r2SCAN gives PbSb2Te4 [R-3m, #166] (temperature: 900, doping: 20) a complexity factor (n-type, 10²⁰ carriers/cm³, 900 K) of 4.4, a thermoelectric power factor (PF) anisotropy ratio, best/worst axis, with electron doping optimized for the best axis (T = 900 K) of 1.2, a p-type Nv*K* at 900 K and a carrier density of 10²⁰ cm⁻³ of 6.3, a p-type power factor anisotropy at 900 K (best-axis peak over worst-axis value at the same doping) of 1.7 and a two-signed thermopower at 900 K of 0.0 μV/K.